{"compound": "amorphous oxide of Ga and Zn in the atomic ratio 1:2", "system": "O atom (bonded to 2 Ga and 1 Zn; 3.27 Å from the defect) at interstitial H (charge -1; as a hydroxyl; nearest metals Ga at 2.4 Å, Ga at 2.5 Å, Zn at 2.8 Å, Ga at 2.8 Å and Zn at 3.3 Å)", "method": "LAK on r2SCAN geometries", "remark": "such values missed their lab check; a learned potential made the glass; it may ionize in a larger cell; metals trap two of the electrons, and in HSE06 such forms are almost never as stable as charge +1; includes a lasting rearrangement of the glass", "¹⁷O quadrupolar coupling constant C_Q [MHz]": 4.07}
{"compound": "the reaction SiH3N(CH3)2* → SiH2N(CH3)2* + H* on Si-terminated IrSi(011) (axes b < a < c) precovered with 7.6 Si per nm²", "system": "1.57 nm² cell", "method": "harmonic transition-state theory on r2SCAN+rVV10//rev-vdW-DF2", "remark": "the same calculation in rev-vdW-DF2 missed its lab check on clean surfaces' barriers; may be too fast, as any rise to the separated fragments isn't counted", "log10 k_fwd (s⁻¹) at 200 °C": 10.2, "log10 k_fwd (s⁻¹) at 300 °C": 10.5, "log10 k_fwd (s⁻¹) at 400 °C": 10.7, "log10 of the reactive sticking coefficient at 300 °C": 0.0}
{"compound": "TaSi2", "space_group": "P6222", "system": "Cd migration by the vacancy mechanism, on Si's site, paired with a vacancy of Si", "method": "optB86b-vdW on r2SCAN geometries", "remark": "the same calculation in r2SCAN missed its lab check", "activation energy for diffusion with a frozen-in vacancy concentration [eV]": 0.80}
{"compound": "hydroxylated (101) face of α-cristobalite SiO2 with 4.9 OH nm⁻² present as single silanols", "system": "band of the bend of OH bonded to Hf and Si (mixed with the Si-O stretch of OH bonded to Si; bend of OH bonded to Si; the higher in wavenumber of 2 such; 2 modes per cell) at the reacting site before the step Hf-O-H* + GaMe3 → Hf-O-GaMe2* + CH4 (earlier: HfCl4 binds at O-H and loses Cl as HCl, then H2O replaces the grafted group's Cl with OH, releasing HCl (three times)), 1.6 nm² supercell", "method": "GGA-PBEsol", "remark": "such values missed their lab check in r2SCAN+rVV10", "harmonic vibrational frequency (intensity-weighted average) [1/cm]": 972}
{"compound": "amorphous In-Zn oxide (In:Zn = 1:3)", "system": "O atom (bonded to 4 Zn; 3.96 Å from the defect) at an O vacancy (charge 0; the missing O was bonded to 4 Zn; nearest metals Zn at 1.2 Å, Zn at 1.5 Å, Zn at 2.6 Å, Zn at 3.0 Å and Zn at 3.0 Å)", "method": "HSE06 on r2SCAN geometries", "remark": "such values missed their lab check; a learned potential made the glass; it may ionize in a larger cell; includes a lasting rearrangement of the glass", "¹⁷O quadrupolar coupling constant C_Q [MHz]": -1.69}
{"compound": "GaAs", "space_group": "No. 216", "system": "germanium replacing arsenic at the gallium core of the Lomer edge dislocation, Burgers vector 1/2⟨110⟩, line along ⟨110⟩, glide plane (001), core structure: 5/7 ring, one defect per 16.0 Å of line", "method": "dielectric-dependent r2SCAN hybrid on r2SCAN geometries", "remark": "the same calculation in r2SCAN missed its lab check in Si; may be much too strong, as the cell's other dislocations add to the shear; includes the potential of a charged line, which depends on the cell; the crystal between the cell's cores is strongly sheared", "segregation energy to the dislocation for charge state -1, sign chosen so that positive means attraction [eV]": 0.27}
{"compound": "Ga vacancy near the pseudomorphic Al0.5Ga0.5N/GaN(0001) interface", "system": "3.5 Å into the Al0.5Ga0.5N from interface 2, the N face, (000-1), of GaN against Al0.5Ga0.5N, at a site bonded to 4 N, Fermi level at the VBM of GaN, against α-Ga", "method": "HSE", "remark": "one site in one model; a hybrid's energy for a metal is a doubtful reference; not checked against measurements", "E^f (q = 0) [eV]": 7.83, "E^f (q = -1) [eV]": 9.06, "E^f (q = -2) [eV]": 10.72, "E^f (q = -3) [eV]": 12.74}
{"compound": "the reaction Si3H8* → SiH3SiH2SiH2* + H* on Si-terminated NiSi2(111) precovered with 1.7 PF3 per nm²", "system": "1.15 nm² cell", "method": "optB88-vdW//rev-vdW-DF2", "remark": "the same calculation in rev-vdW-DF2 missed its lab check on clean surfaces' barriers; only an estimate, as no saddle converged", "activation energy from the adsorbed reactant [eV]": 0.83, "apparent activation barrier, referenced to the gas-phase reactant [eV]": 0.06}
{"compound": "monoclinic ZrO2", "space_group": "No. 14", "system": "gallium at the zirconium position, total magnetization (μB): 3 for q = +2, 2 for q = +1", "method": "DD-r2SCAN", "remark": "the same atoms are lower as another defect", "mass-weighted structural difference ΔQ = (Σ mi ΔR_i²)^½ between charge states +2 and +1 [amu^½ Å]": 2.52, "maximum displacement of any atom between the q = +2 and q = +1 geometries [Å]": 0.13}
{"compound": "bixbyite Dy2O3", "system": "rhenium at the dysprosium position, substitutional 8a site bonded to 6 O, mean bond length at the site 2.28 Å, chemical-potential limit that minimises the formation energy, μ_Re − μ_Re(elemental) = 0 eV, μ_Dy − μ_Dy(elemental) = -5.42 eV", "method": "r2SCAN with HSE06 band edges", "remark": "the guest's 4f shell is frozen; not checked against measurements", "defect formation energy at the valence band maximum (q = +3) [eV]": -5.84, "defect formation energy at the valence band maximum (q = +2) [eV]": -4.00, "defect formation energy at the valence band maximum (q = +1) [eV]": -1.66, "defect formation energy at the valence band maximum (q = 0) [eV]": 2.75, "defect formation energy at the valence band maximum (q = -1) [eV]": 8.04, "formation energy with the Fermi level at midgap [eV]": 1.07}
{"compound": "SiO2/Al0.25Ga0.75N stack with interfaces on the polar Al0.25Ga0.75N faces", "system": "Ga dangling bond (backed by three N) with Si in place of the Ga (charge +1; spin moment 1 μB; 0.8 Å into the Al0.25Ga0.75N from the interface at the metal face (0001) of Al0.25Ga0.75N; nearest its centre are Si at 0.0 Å, N at 1.8 Å and N at 1.8 Å) in a stack", "method": "PBEsol on HSE06 geometries", "remark": "atoms' shifts narrowly missed their lab check; one small model of the interface", "defect-induced initial-state Ga 2p binding-energy shift for one atom 3.2 Å from the defect center (higher-valued of 2 site types at that distance) [eV]": 0.77, "defect-induced initial-state Al 2p binding-energy shift averaged over 2 atoms 3.2 Å from the defect center [eV]": 0.70, "defect-induced initial-state O 1s core-level shift for one atom 3.3 Å from the defect center [eV]": 0.80, "defect-induced initial-state O 1s core-level shift for one atom 3.6 Å from the defect center [eV]": 0.47, "defect-induced initial-state N 1s core-level shift for one atom 3.6 Å from the defect center [eV]": 0.42}
{"compound": "CH3CO* → CH3C* + O* on Rh(100)", "method": "optB88-vdW//rev-vdW-DF2", "remark": "the same calculation in rev-vdW-DF2 missed its lab check", "activation energy from the adsorbed reactant [eV]": 0.93}
{"compound": "Al_4 on β-Si3N4(10-10) (4.5 NH2 nm⁻² and 4.5 NH nm⁻²)", "system": "most stable configuration found, no reaction with the surface", "method": "GGA-PBEsol", "remark": "the same calculation in r2SCAN+rVV10 missed its lab check; may include a change of the surface itself", "Eb = [n E_adatom/slab − E_cluster/slab − (n − 1) E_slab]/n [eV]": 1.20, "energy per metal atom referenced to the bulk phase of the metal [eV]": 1.33, "mean adsorption energy per atom relative to free atoms (positive = exothermic) [eV]": 2.48, "ΔE of fission into supported clusters of size 2 and 2 [eV]": 2.71}
{"compound": "ZrC", "space_group": "No. 225", "system": "cobalt interstitial defect", "method": "RPBE on r2SCAN geometries", "remark": "not checked against measurements", "Co defect formation energy (reference: elemental bulk Co) [eV]": 5.07}
{"compound": "rutile TiO2", "space_group": "P42/mnm", "system": "Y on Ti's site, net spin 1 μB at charge 0 and 0 μB at charge -1", "method": "DD-r2SCAN", "remark": "depends on the cell's size; such values missed their lab check", "vertical transition energy for radiative electron capture, initial charge state 0 [eV]": 1.74}
{"compound": "a-InGaZnO (In:Ga:Zn = 2:3:1)", "system": "O atom (neighbours Ga at 1.88 Å (which has 5 O), Ga at 1.89 Å (4 O), Zn at 2.10 Å (4 O), Zn at 2.12 Å (6 O)), defect-free quenched configuration #1, spectral broadening 1 eV, measured ZnO peak used as the energy calibration standard", "method": "r2SCAN with a full core hole", "remark": "such values missed their lab check; a learned potential made the glass", "rising-edge energy at 0.25 Mb in the O K-edge absorption spectrum [eV]": 532.33, "O K-edge XAS intensity-weighted average energy (IWAE, 528–548 eV) [eV]": 538.86, "O K-edge XAS peak position (1st of 4 peaks) [eV]": 534.6, "O K-edge absorption peak energy (2nd of 4 peaks) [eV]": 538.0, "position of the 3rd of 4 oxygen K-edge X-ray absorption peaks [eV]": 540.3, "O K-edge XAS peak position (4th of 4 peaks) [eV]": 545.2}
{"compound": "3C-SiC", "space_group": "F-43m", "system": "Fe on Si's site, charge +2, 2 unpaired electrons", "method": "r2SCAN + T-matrix", "remark": "not checked against measurements; the defect's scattering is probably a little low; a charged defect's resonance can depend on the cell's size; leaves out scattering by the defect's spin or reorientation", "lowest frequency of resonant phonon scattering, identified from phase shifts, sharp or broad [THz]": 7.2}
{"compound": "gas-phase dissociative ionization e⁻ + NbPhF4 → NbF4 + Ph⁺ + 2 e⁻", "method": "B2GP-PLYP-D3(BJ)//ωB97X-D3(BJ)", "remark": "not checked against measurements", "thermochemical threshold at 0 K [eV]": 11.14}
{"compound": "Ni2Si", "space_group": "No. 62", "system": "zinc diffusion by exchange with a vacancy, replacing nickel, paired with a nickel vacancy, b the shortest and c the longest axis", "method": "RPBE on r2SCAN geometries", "remark": "the same calculation in r2SCAN missed its lab check", "activation energy for diffusion with a frozen-in vacancy concentration [eV]": 0.86}
{"compound": "ZnEt2 adsorbed on GaN(10-10), with one NH2 on each top Ga and one H on each top N", "system": "molecularly adsorbed at 1.01 per nm²", "method": "rev-vdW-DF2//r2SCAN+rVV10", "remark": "not checked against measurements", "E_slab+ads − E_slab − E_ads,free [eV]": -0.50}
{"compound": "HfO2(-111) (monoclinic, hydroxylated, terminal OH 2.3/nm², bridging OH 2.3/nm²)", "system": "band of the Al-O stretch of OH bonded to Al and Hf (mixed with the rock of CH2 bonded to Al and C; one mode per cell) at the reacting site after the step O-H* + AlEt3 → O-AlEt2* + C2H6, 1.3 nm² supercell", "method": "rev-vdW-DF2", "remark": "not checked against measurements; the product may have lower forms", "IR intensity per cell from the dynamic dipole normal to the surface [km/mol]": 4.6}
{"compound": "gas-phase abstraction TaH3Cp2 + Br → TaH2Cp2 + HBr", "method": "ωB97X-D3(BJ)", "length of the reacting Ta–H bond in the first reactant [Å]": 1.77, "first-reactant Mayer bond order for the Ta–H bond that undergoes reaction": 0.92, "atomic charge of Ta in the first reactant from Hirshfeld population analysis [e]": 0.25}
{"compound": "single Ir atom adsorbed at a close-packed step of Au(100)", "method": "r2SCAN+rVV10", "remark": "this method missed its lab check on metal adatoms; probably depends on the cell's size; functionals disagree on its spin; one such structure, met by chance", "adsorption energy referenced to the free atom, for the incorporated or reconstructed state [eV]": -5.605}
{"compound": "O vacancy (V_O) near the interface in La-doped HfO2 on SiO2 on Si(001)", "system": "1.0 Å into the amorphous HfO2 from interface 2, the first interface of SiO2 with HfO2, total charge 0, reaction: the O vacancy + H2 → 2 H on its cations", "method": "HISS + transition-state theory with a kT/h prefactor", "remark": "one path at one site in one model; not checked against measurements", "log10 of the zero-point-energy-corrected forward reaction frequency in Hz (s⁻¹) at 125 °C": 6.6, "log10 of the zero-point-energy-corrected forward reaction frequency in Hz (s⁻¹) at 400 °C": 9.4, "log10 kr (s⁻¹, ZPE-corrected, T = 125 °C)": -2.0, "log10 kr (s⁻¹, ZPE-corrected, T = 400 °C)": 4.3}